## bare Re(0001), ordered monolayer of the phosphonic acid C10H6F17O3P (R-PO(OH)2 → RPO3H* + ½ H2, R = 1H,1H,2H,2H-perfluorodecyl), 3.05 molecules per nm², 1 per cell
rev-vdW-DF2 results
remark: this kind of calculation missed its lab check; such tilts were far too large
inclination of the molecular tails to the surface normal: 46 deg

## 4H-SiC(0001):OH, with a 1:1 ratio of OH to top-layer Si atoms, ordered monolayer of the aminosilane C16H21NSi (O-H* + R-SiMe2(NMe2) → O-SiMe2R* + HNMe2, R = biphenyl-4-yl), molecules packed at 2.04 per nm², 1 to a cell
rev-vdW-DF2 results
remark: this kind of calculation missed its lab check; on the hexagonally stacked one of this polytype's two terraces; such tilts were far too large; the reference surface relaxed to a lower form
inclination of the molecular tails to the surface normal: 54 deg

## Ni(111) (clean surface), ordered monolayer of the thiol C11H24S (R-SH → RS* + ½ H2, R = undecyl), molecules packed at 4.81 per nm², 1 to a cell
rev-vdW-DF2 results
remark: this kind of calculation missed its lab check; such tilts were far too large
inclination of the molecular tails to the surface normal: 35 deg

## Pt(111) (clean surface), ordered monolayer of C6H6O (R-OH → RO* + ½ H2, R = phenyl), molecules packed at 3.75 per nm², 1 to a cell
rev-vdW-DF2 results
remark: this kind of calculation missed its lab check; such tilts were far too large
inclination of the molecular tails to the surface normal: 62 deg

## adsorbate-free anatase TiO2(101), ordered monolayer of C6H6O (R-OH → RO* + H*, R = phenyl, H* on a surface anion), molecules packed at 2.58 per nm², 1 to a cell
rev-vdW-DF2 results
remark: this kind of calculation missed its lab check; such tilts were far too large
inclination of the molecular tails to the surface normal: 53 deg

## W(110) (clean surface), ordered monolayer of the thiol C18H38S (R-SH → RS* + ½ H2, R = octadecyl), molecules packed at 3.54 per nm², 1 to a cell
rev-vdW-DF2 results
remark: this kind of calculation missed its lab check; such tilts were far too large
inclination of the molecular tails to the surface normal: 52 deg

## bare Ag(111), ordered monolayer of the thiol C7H8S (R-SH → RS* + ½ H2, R = benzyl), 3.47 molecules per nm², 1 per cell
rev-vdW-DF2 results
remark: this kind of calculation missed its lab check; without the metal adatoms that real thiolates bind; such tilts were far too large
inclination of the molecular tails to the surface normal: 66 deg

## bare rutile SnO2(110), ordered monolayer of the thiol C11H24S (R-SH → RS* + H*, R = undecyl, H* on a surface anion), 2.33 molecules per nm², 1 per cell
rev-vdW-DF2 results
remark: this kind of calculation missed its lab check; sensitive to the slab's thickness; such tilts were far too large
inclination of the molecular tails to the surface normal: 66 deg

## bare Pd(111), ordered monolayer of the phosphonic acid C18H39O3P (R-PO(OH)2 → RPO3H* + ½ H2, R = octadecyl), 5.09 molecules per nm², 1 per cell
rev-vdW-DF2 results
remark: this kind of calculation missed its lab check; r2SCAN+rVV10's magnetism here may be an artefact; such tilts were far too large
inclination of the molecular tails to the surface normal: 32 deg

## pristine RuAl(110), ordered monolayer of the phosphonic acid C12H27O3P (R-PO(OH)2 → RPO3H* + ½ H2, R = dodecyl), molecules packed at 3.99 per nm², 1 to a cell
rev-vdW-DF2 results
remark: this kind of calculation missed its lab check; r2SCAN+rVV10's magnetism here may be an artefact; such tilts were far too large
inclination of the molecular tails to the surface normal: 45 deg

## Au(111) (clean surface), ordered monolayer of the amine C4H11N (R-NH2 → RNH2*, R = butyl), molecules packed at 4.58 per nm², 1 to a cell
rev-vdW-DF2 results
remark: this kind of calculation missed its lab check; such tilts were far too large; without the herringbone reconstruction
inclination of the molecular tails to the surface normal: 34 deg